DFT results

| compound | symmetry | system | functional | remark | result |
|---|---|---|---|---|---|
| FeCo2Ni2 | R3m | - | HSEsol | doubtful: the run may have ended in a false, metastable or unconverged electronic or spin state | density of states within about 0.2 eV of the Fermi energy 0.496 states/eV per atom; degree of spin polarisation around E_F -60.44 %; largest local spin magnetic moment μ_spin 3.063 μB |
| Mo5AlTi | #42 | at 1.5 GPa | PET-OMAD-S (machine-learned potential) | - | atomic volume 15 Å³/atom |
| AlAuV4Ge2 | #187 | - | GGA-PBEsol | - | ΔH_f 0.0 eV atom⁻¹ |
| Hg6Se4TeS | #21 | - | SevenNet-l3i5 (machine-learned potential) | - | ΔH_f -0.2 eV atom⁻¹ |